Calculated properties

K4ZnF6 [R-3c] by r2SCAN+SOC -> r2SCAN gap with the coupling 5.72 eV
Ge2S3Br2 [P-1] by r2SCAN+rVV10 shifted to the HSE06 gap -> refractive index at 589 nm (at 8° from a) 2.18, refractive index at 589 nm (at 35° from c) 2.19, refractive index at 589 nm (at 24° from b) 2.19
Sn3Se2S2 [C2/m], 119Sn Mössbauer spectrum by r2SCAN+rVV10 -> mean isomer shift against CaSnO3 or SnO2 2.74 mm/s
Nb2VMo8 [P1] by r²SCAN -> absorption of a small sphere in water (400 to 700 nm) 10 μm²/μm³, absorption of a small sphere in water (700 to 1350 nm) 3.6 μm²/μm³